MgIn2GeN4 in I-42m, interstitial P by r2SCAN (remark: may include the filling of a band, with the framework broken) => E_bind (single P interstitial) -4.28 eV
tetragonal Nb4NiGa(2 2 1) slab in P4/mcc, tetragonal, NSP calculation by r2SCAN => work function φ 4.11 eV
GdCo5 in P6/mmm by r2SCAN => magnetic moment per atom 0.12 μ_B/atom; vs experimental value: saturation moment per atom = 0.2 μB (hexagonal, 0 K)
wurtzite ZnS in P63mc, (11-20) surface, slab: large by the study of adsorption in HSE06+D4 (starting from r2SCAN's structures) => E_ads(H) from HSE06+D4 1.92 eV
orthorhombic Ga8SiO14 in Pmc21, orthorhombic by r2SCAN => crystal density 4.66 g cm⁻³, energy above the convex hull of competing phases 91 meV atom⁻¹, cohesive energy per atom 5.04 eV atom⁻¹
monoclinic BaCaGaF7 in P2/c, monoclinic by r2SCAN => elastic shear modulus 28 GPa, Young's modulus E 75 GPa
Ruddlesden-Popper barium orthostannate by G0W0 with the Bethe-Salpeter equation (from r2SCAN) => lowest direct exciton energy (G0W0+BSE) 4.91 eV, theoretical electron–hole binding energy counted in the optical gap E_opt 0.38 eV
tetragonal Li2HgSnTe4 in I-42m, tetragonal by HSE06+D3 => theoretical band-gap energy 1.34 eV